Calculated properties

r2SCAN+D3(BJ)-ATM run on LiPoO2Br in P21/m, no. 11, (001) facet, slab thickness = 21.5 Å finished: surface formation energy = 0.9 J/m²
LDA run on Sb2SSe2 in Cm, no. 8 finished: volume = 25 Å³/atom
Stillinger-Weber (force field) run on HgZn2Te3 in Cc, no. 9, (010) facet, slab thickness = 6.6 Å finished: surface formation energy = 0.6 J/m²
PBEsol run on LaIrAuAl5 in Imm2, no. 44, neutral Ir vacancy defect, periodic cell with 32 atoms finished: DOS near E_F (about ±0.4 eV) = 0.349 states/eV per atom
HISS run on ordered Zr0.125Ti0.875N in Cmmm, no. 65 finished: DOS near E_F (about ±0.4 eV) = 0.322 states/eV per atom
LDA run on Zr3Pt2PdZn3 in P-62m, (10-10) surface, 6.2 Å film finished: calculated band gap E_g = 0.0 eV
PBEsol run on RuCu8 in C2/m finished: density ρ = 9.671 g/cm^3, ⟨d_NN⟩ = 2.513 angstrom, average nearest-neighbor distance around Ru (CN = 12) = 2.561 angstrom
r²SCAN run on Li2Cu2TiS4 in I-42m, no. 121, (001) facet, slab thickness = 16.8 Å finished: surface formation energy = 0.4 J/m²
PBEsol run on tetragonal Pt3Al in P4/mbm, no. 127, Zn atom occupying a Pt lattice site (site 2 of 3), substituted fraction x = 1/24 finished: ΔE_sub = -0.4 eV
PBEsol run on La2Ni2Sn in P4/mbm, no. 127, (100) facet, slab thickness = 11.2 Å finished: surface formation energy = 1.2 J/m²
r²SCAN run on HfZr2Ti2N5 in I4mm, no. 107 finished: DOS near E_F (about ±0.4 eV) = 0.399 states/eV per atom
PBEsol run on Ca2CuN2 in I4/mmm, no. 139, neutral Cu interstitial, periodic cell with 25 atoms finished: DOS near E_F (about ±0.4 eV) = 0.547 states/eV per atom
HISS run on Sr2Sn2Bi in Cmmm, (110) surface, 8.7 Å film (remark: doubtful: it includes the strain energy of another functional's geometry) finished: surface formation energy = 0.6 J/m²
GAM run on AuAl8 in I4/mmm finished: volume = 16 Å³/atom
HISS run on BiAsS3 in Pnma, no. 62, (001) facet, slab thickness = 6.5 Å finished: VBM depth below vacuum = 6.5 eV
LDA run on ZrTaSn2Se8 in P2/m, no. 10, two-dimensional (2D) nanosheet, 1L finished: DOS near E_F (about ±0.2 eV) = 0.210 states/eV per atom
PBEsol run on Sc3AlN4 in Pmmn, (001) surface, 12.3 Å film finished: E_vac − E_CBM = 2.9 eV
LDA run on BaSr2Pd2 in Cmc21, no. 36, (100) facet, slab thickness = 6.7 Å finished: work function Φ = 1.7 eV
PBEsol run on LaRu2P2 in I4/mmm, no. 139, (101) facet, slab thickness = 3.8 Å finished: DOS near E_F (about ±0.2 eV) = 1.035 states/eV per atom
r²SCAN run on RuCo4Ni2 in I4mm finished: DOS near E_F (about ±0.2 eV) = 0.952 states/eV per atom, spin polarization ratio near the Fermi energy = -47.49 %, maximum atom-resolved spin moment = 1.974 Bohr magnetons
HISS run on Na2CdSiSe4 in I-42m, no. 121 finished: calculated band gap E_g = 3.2 eV
DD-r2SCANH run on kotoite-type Mn3B2O6, As atom occupying an O lattice site (site 2 of 2), substituted fraction x = 1/24 (remark: not the ground state) finished: calculated energy gap between occupied and unoccupied states = 2.144 eV, total spin magnetic moment of the cell = 59 Bohr magnetons, maximum atom-resolved spin moment = 4.521 Bohr magnetons
PBEsol run on AgPSe in Pnma, no. 62 finished: volume = 22 Å³/atom
r2SCAN+SOC run on Y2Pt3ZnGa4 in P-4m2, no. 115 finished: DOS near E_F (about ±0.4 eV) = 0.471 states/eV per atom